First-principles data

LaWN3 [R3c]
functional: DFT (r2SCAN)
energy released on reaction with solid Cu: 0.00 eV per Cu atom
first-step mass gain due to Cu uptake: 0.0 %

Y<sub>2</sub>ZrN<sub>3</sub> [P-3m1, No. 164]
functional: DFT (r2SCAN)
energy released on reaction with solid Cu: 0.00 eV per Cu atom
first-step mass gain due to Cu uptake: 0.0 %

YZr<sub>5</sub>N<sub>6</sub> [C2/m, No. 12]
functional: DFT (r2SCAN)
energy released on reaction with solid Cu: 0.00 eV per Cu atom
first-step mass gain due to Cu uptake: 0.0 %

ScTi<sub>4</sub>N<sub>5</sub> [C2/m, No. 12]
functional: DFT (r2SCAN)
energy released on reaction with solid Cu: 0.00 eV per Cu atom
first-step mass gain due to Cu uptake: 0.0 %

HfTaN<sub>3</sub> [Pnma, No. 62]
functional: DFT (r2SCAN)
energy released on reaction with solid Cu: 0.00 eV per Cu atom
first-step mass gain due to Cu uptake: 0.0 %

Zr<sub>7</sub>N<sub>8</sub> [P-1, No. 2]
functional: DFT (r2SCAN)
energy released on reaction with solid Cu: 0.00 eV per Cu atom
first-step mass gain due to Cu uptake: 0.0 %

Y<sub>3</sub>TaN<sub>4</sub> [Cmmm, No. 65]
functional: DFT (r2SCAN)
energy released on reaction with solid Cu: 0.00 eV per Cu atom
first-step mass gain due to Cu uptake: 0.0 %

Ti<sub>3</sub>NbC<sub>4</sub> [Pm-3m, No. 221]
functional: DFT (r2SCAN)
energy released on reaction with solid Cu: 0.00 eV per Cu atom
first-step mass gain due to Cu uptake: 0.0 %